First-principles data

Ag at the Σ7 (321)/[-111] symmetric tilt GB in bcc Mo, solute on the Mo site 2.3 Å away from the interface plane, boundary area of 0.93 nm² per solute atom / r²SCAN (remark: this method missed its lab check) / energy change on moving the solute from a substitutional site in bulk Mo to the segregation site: -0.46 eV